Calculated properties

compound, space group, case, functional, result
Cr2O5, "C2/c, #15", -, r2SCAN+U, heat of formation -1.73 eV per atom
Ga2Zr4NbN3, "R3m, #160", -, DFT-PBE, atomic volume 15.0 Å³ per atom
cubic Ba2CaWO6, -, -, DFT-HSE06, heat of formation -2.85 eV per atom
LiTiVO4, "C2/m, #12", -, r2SCAN+U, calculated band gap 1.26 eV
vacancy-ordered double perovskite Cs2HfCl6, -, -, DFT-PBE, total magnetic moment per atom 0.00 μ_B/atom
SrPt2Bi2, "P21/m, #11", -, r2SCAN+rVV10, heat of formation -0.62 eV per atom
KCoVO4·H2O, Pmn21, -, r2SCAN+U, atomic volume 11.7 Å³ per atom
ScVNi2Ge2, "P-4m2, #115", -, DFT-r2SCAN, atomic volume 15.1 Å³ per atom
CuH4BO4Cl, "P4/n, #85", -, r2SCAN+rVV10, heat of formation -1.37 eV per atom
Na3Sc3Zr2Se10, "Cm, #8", -, r2SCAN+rVV10, total magnetic moment per atom 0.00 μ_B/atom
NbMnCo2, "Fm-3m, #225", -, DFT-r2SCAN, heat of formation -0.23 eV per atom
K3Ag3P2, "R-3m, #166", -, DFT-r2SCAN, heat of formation -0.41 eV per atom
Cs2TiS3, "Cmcm, #63", -, HSEsol, atomic volume 30.1 Å³ per atom
KLi2LaAs2, P-3m1, -, DFT-r2SCAN, total magnetic moment per atom 0.00 μ_B/atom
WIBr2, "Cmcm, #63", -, a study of an altermagnet's splitting in HSE06 (with r2SCAN+U+rVV10's k-mesh correction), average altermagnetic splitting ⟨ΔE⟩ from HSE06 0.011 eV
Li2CrVO4, P2/m, start: r²SCAN, G₀W₀@r2SCAN, G0W0 quasiparticle band gap (r2SCAN starting point) 1.32 eV; G0W0/r2SCAN lowest spin-allowed direct bandgap 1.55 eV; CBM exchange splitting ΔEex (G₀W₀/r²SCAN) 0.82 eV; VBM spin splitting from G0W0 with an r2SCAN starting point 0.98 eV